Simulation summary

Task: estimate the ωB97X-D3(BJ) result for gaseous Ru(vtms)(CO)4⁺ (doublet, cation of: tetracarbonyl(vinyltrimethylsilane)ruthenium).
Answer: shortest Ru-C distance (center to ligand) 1.939 Å, longest Ru-C distance (center to ligand) 2.463 Å, smallest C-Ru-C angle 89 degrees, largest C-Ru-C angle 174 degrees, smallest C-Ru-vtms angle 89 degrees and largest C-Ru-vtms angle 162 degrees